r2SCAN ΔSCF gives vanadium (V, which isn't a vacancy) on Si's site next to interstitial C in 4H-SiC (P63mc) (4H polytype, charge +3, on the Si site with 4 C at 1.88 to 1.89 Å, atom: V with 5 C at 1.85 to 2.10 Å and 3 Si at 2.45 to 2.55 Å, part of the defect) (remark: such values missed their lab check, which had only other elements) an initial-state part of the V 2p shift (relative to vanadium (V, which isn't a vacancy) on Si's site at charge +1) of -0.04 eV.